With r2SCAN meta-GGA, we obtain for Ga$_3$Al$_5$P$_4$As$_4$ (space group P1, no. 1) a lattice constant a of 3.940 Å, a lattice constant b of 8.795 Å and a lattice constant c of 10.42 Å.
With HSE06 hybrid DFT, we obtain for substitutional Hf on the Mg site (HfMg) in MgSiO$_3$ post-perovskite (space group Cmcm, no. 63) (1 out of 12) a lattice constant a of 2.685 Å, a lattice constant b of 9.244 Å, a lattice constant c of 6.667 Å, a mean distance from the doped site to its 8 nearest neighbours of 2.272 Å and a change in volume per atom of 2.276 %.
With r2SCAN meta-GGA, we obtain for substitutional Sb on the P site (SbP) (site 3 of 3) in In$_7$NP$_6$ (space group Cm, no. 8) (1 out of 12) a lattice constant a of 7.104 Å, a lattice constant b of 28.93 Å, a lattice constant c of 4.111 Å, a mean distance from the doped site to its 4 nearest neighbours of 2.758 Å and a change in volume per atom of 2.346 %.
Calculations on substitutional Ir on the Si site (IrSi) in C54 TiSi$_2$ (1 out of 24) with r2SCAN meta-GGA yield a lattice constant a of 4.791 Å, a lattice constant b of 8.212 Å, a lattice constant c of 8.573 Å, a mean distance from the doped site to its 10 nearest neighbours of 2.658 Å and a change in volume per atom of 0.677 %.
Calculations on substitutional In on the Ga site (InGa) (site 2 of 2) in hexagonal Ga$_2$S$_3$ (1 out of 12) with r2SCAN meta-GGA yield a lattice constant a of 6.524 Å, a lattice constant c of 18.23 Å, a mean distance from the doped site to its 4 nearest neighbours of 2.473 Å and a change in volume per atom of 2.013 %.
Calculations on substitutional vanadium on the Al site in NbRu$_2$Al (space group Fm$\bar{3}$m, no. 225) (1 out of 8) with r2SCAN meta-GGA yield a lattice constant a of 6.159 Å, a mean distance from the doped site to its 8 nearest neighbours of 2.667 Å and a change in volume per atom of 0.146 %.
Calculations on substitutional Re on the Ge site (ReGe) in Ag$_2$GeS$_3$ (space group Cm, no. 8) (1 out of 6) with r2SCAN meta-GGA yield a lattice constant a of 7.051 Å, a lattice constant b of 11.77 Å, a lattice constant c of 6.468 Å, a mean distance from the doped site to its 4 nearest neighbours of 2.234 Å and a change in volume per atom of -0.027 %.
With r2SCAN meta-GGA, we obtain for Sn substituting for Sb in AuSb (space group R-3m) (1 in 14) a lattice constant a of 4.116 Å, a lattice constant c of 19.25 Å, a mean distance from the doped site to its 3 nearest neighbours of 2.767 Å and a change in volume per atom of 0.119 %.